Simulation summary

NO on the (110) surface of molybdenum precovered with 10.7 oxygen atoms per nm², 1.12 nm² cell by RPBE//rev-vdW-DF2 (remark: the same calculation in rev-vdW-DF2 missed its lab check on clean surfaces; the layer rearranges into a higher form than its reference, and a lower one may exist; the layer has a lower arrangement that the search missed) => ΔE_ads (negative for stable adsorption) -2.18 eV, adsorption energy relative to that on the clean surface (positive = destabilized) 0.79 eV
HfCp(NMe2)3 adsorbed on Ir(111), with a quarter layer of O in fcc hollows (2×2), coverage 0.98 per nm², intact by vdW-DF2 (remark: not checked against measurements) => binding energy to the surface (negative if bound) -1.26 eV
BCl3 adsorbed on amorphous Al2O3 with 7.2 F per nm², coverage 0.90 per nm², intact by RPBE-D3//r2SCAN+rVV10 (remark: not checked against measurements; partly dissociated, with a bond stretched by over 18%; one small patch, and a learned potential made the glass; the surface is metastable, as it has a lower form; at best metastable, as a reacted form is lower in r2SCAN+rVV10; a bond of the surface opens) => binding energy to the surface (negative if bound) -1.22 eV
SiH3(NMe2) adsorbed on bare Ge(100), with buckled dimers (p(2×2)), coverage 0.78 per nm², intact by ωB97M-V//r2SCAN+rVV10 (remark: the same calculation in r2SCAN+rVV10 missed its lab check) => binding energy to the surface (negative if bound) -1.58 eV
CF2 adsorbed on a clean amorphous InGaZnO4 surface, coverage 0.86 per nm², intact by ωB97M-V//r2SCAN+rVV10 (remark: not checked against measurements; one small patch, and a learned potential made the glass; at best metastable, as a reacted form is lower in r2SCAN+rVV10; a bond of the surface opens) => binding energy to the surface (negative if bound) -2.77 eV
BF3/NiSi(010) adsorption system, bare substrate, Pnma axes with b < a and b < c, coverage 0.89 per nm², intact by vdW-DF2 (remark: not checked against measurements; the thin slab distorts; the surface is metastable, as it has a lower form; at best metastable, as a reacted form is lower in r2SCAN+rVV10) => binding energy to the surface (negative if bound) -0.20 eV
pyridine adsorbed on Si(100)-(2×1), with one OH and one H on each dimer, and every OH on the same side of the row, coverage 0.85 per nm², intact by rev-vdW-DF2//r2SCAN+rVV10 (remark: not checked against measurements) => binding energy to the surface (negative if bound) -0.71 eV
tBuOH adsorbed on bare monoclinic HfO2(-111), coverage 0.76 per nm², intact by HSE06-D3//r2SCAN+rVV10 (remark: at best metastable, as a reacted form is lower in r2SCAN+rVV10) => binding energy to the surface (negative if bound) -1.72 eV
HCl on the Si-terminated (111) surface of CoSi2 precovered with 8.1 Cl/nm², 1.12 nm² cell by RPBE//rev-vdW-DF2 (remark: the same calculation in rev-vdW-DF2 missed its lab check on clean surfaces; the surface itself rearranges) => ΔE_ads (negative for stable adsorption) 0.04 eV, adsorption energy relative to that on the clean surface (positive = destabilized) 0.04 eV
hexafluorobutadiene adsorbed on a free monolayer of MoS2, coverage 0.72 per nm², intact by RPBE-D3//r2SCAN+rVV10 (remark: not checked against measurements) => binding energy to the surface (negative if bound) -0.34 eV
clean GaAs(110) with adsorbed HF, coverage 0.74 per nm², intact by ωB97M-V//r2SCAN+rVV10 (remark: the same calculation in r2SCAN+rVV10 missed its lab check) => binding energy to the surface (negative if bound) -0.51 eV
Co(acac)3 adsorbed on Al/Co-terminated CoAl(110), acac: acetylacetonate by optB88-vdW//rev-vdW-DF2 (remark: the same calculation in rev-vdW-DF2 missed its lab check) => ΔE_ads (negative for stable adsorption) -2.21 eV, E_f (vs. Co(s), CH4(g), H2O(g), H2(g)) 13.10 eV